Calculated properties

With r2SCAN meta-GGA, we obtain for substitutional vanadium in fcc copper (remark: the same calculation in PBEsol missed its lab check) an isotropic principal value of the elastic dipole (positive if it expands the crystal) of 4.0 eV.
With rev-vdW-DF2, we obtain for splitting of chemisorbed SiBr2CH3 into adsorbed SiBrCH3 and a bromine adatom on Si-terminated Mo3Si(110) a Si-Br distance in the transition state (breaking bond) of 3.23 Å, a magnitude of the transition state's imaginary frequency (rigid slab) of 82 cm-1, a net Bader charge on the adsorbate in the transition state of -0.49 e and a zero-point correction to the forward barrier of -0.02 eV.
With r2SCAN meta-GGA, we obtain for H migration by the interstitial mechanism in TiSi2 [Cmcm] (at the highest saddle for diffusion in three dimensions, H next to 2 Si) a vibrational energy ħω of H in the fixed host (lower of two modes across the path) of 55 meV and a vibrational energy ħω of H in the fixed host (higher of two modes across the path) of 271 meV.
With B3LYP-D4/C-PCM with no outer waters, we obtain for [GaBr(H2O)5]²⁺ dissolved in water (singlet state, octahedral geometry) a highest harmonic wavenumber of 3793 cm-1.
With CCSD(T)//ωB97X-D3(BJ), we obtain for the bimolecular gas-phase exchange AlH(CH3)2 + SiH2Cl2 → AlH2(CH3) + SiHCl2CH3 (remark: not checked against measurements) an activation enthalpy at 298 K (from separated reactants, singlet path) of 70.1 kJ/mol.
Calculations on an AbA BcB-stacked WSe2 bilayer at 0° twist (εxx = εyy = -1%, atomic planes listed from the bottom, A/B/C for anions and a/b/c for cations) with optB86b-vdW (remark: not checked against measurements) yield an electrostatic potential step (vacuum above minus below) of -46.6 mV, an interlayer shear mode of rigid layers of 14.4 cm-1, an interlayer breathing mode of rigid layers of 24.9 cm-1, a splitting of the top two valence bands at K of 54 meV and a mean electrostatic potential at the upper layer's atoms minus the lower's of -44.5 mV.
With ωB97X-D3(BJ), we obtain for gaseous AlH2(NCO)⁺ (doublet, cation of: dihydrido(isocyanato)aluminium) a Hirshfeld charge on the Al atom of 0.78 e, a Hirshfeld charge on each H atom of -0.07 e, a Hirshfeld charge on the isocyanato ligand of 0.35 e, a Hirshfeld spin population on the Al atom of 0.03, a Hirshfeld spin population on each H atom of 0.06 and a Hirshfeld spin population on the isocyanato ligand of 0.86.
Calculations on the reaction Hacac → C5H8O2* (in which the surface's Si-Si bond parts; Hacac = acetylacetone (enol)) on H-terminated Si(100)-(2×1), one H per surface dimer atom (1.18 nm² surface unit cell, gas-phase pressure of 10 Pa) with transition-state theory on HSE06-D3(BJ)//r2SCAN+rVV10 (remark: r2SCAN+rVV10 missed its lab check on sticking probabilities; with estimated vibrations) yield a log10 of the rate constant of the reaction from the adsorbed state in s⁻¹ (250 °C) of -2.3.
With RPBE on r2SCAN+rVV10 geometries, we obtain for a wurtzite-structured Ga0.67Sc0.33N(0001) thin film with nitrogen-terminated WN(0001) top and bottom electrodes shorted together (abrupt-interface single-domain slab with 8 cation planes, minority cations forming ordered zigzag chains, film lattice imposed in plane on NiAs-type WN) (remark: the same calculation in r2SCAN+rVV10 missed its lab check; an electrode reconstructed; includes any change in the interface's bonding) a change in the electron barrier on polarization switching (pointing away from the electrode minus toward it) of 0.46 eV.
With rev-vdW-DF2, we obtain for Al(dmap) adsorbed on Ni(111) (dmap: 1-dimethylamino-2-propoxide) (remark: this method missed its lab check) a formation energy (against Al(s), CH4(g), H2O(g), NH3(g) and H2(g)) of 1.29 eV.
With r2SCAN on r2SCAN+rVV10 geometries, we obtain for a surface Co atom (bonded to H and 9 Co, and to S of the adsorbate; 0.2 Å above the adsorbate-free surface's top heavy atom) beside reacted MeSH (split into CH3S (on Co) and H (on Co)) on Co(0001) (clean surface) (at a coverage of 1.19/nm²) (remark: other products may be lower) a Bader charge of Co (ground state) of 0.17 e, a Bader charge of Co (with the core hole, counting its charge) of 0.04 e, a local spin moment of Co (ground state) of 1.67 μB and a local spin moment of Co (with the core hole) of 0.34 μB.
With harmonic transition-state theory on r2SCAN+rVV10//rev-vdW-DF2, we obtain for the reaction Mo((CH3)3CN)2(N(CH3)2)2* → Mo((CH3)3CN)2(CH3NCH2)(N(CH3)2)* + H* on Mo(110) (remark: the same calculation in rev-vdW-DF2 missed its lab check on barriers) a log10 of the forward rate constant in s⁻¹ (200 °C) of 9.6, a log10 of the forward rate constant in s⁻¹ (300 °C) of 10.2, a log10 of the forward rate constant in s⁻¹ (400 °C) of 10.6, a log10 of the backward rate constant in s⁻¹ (300 °C, per site at unit coverages) of -0.1 and a log10 of the reaction probability per collision from the gas (300 °C) of 0.0.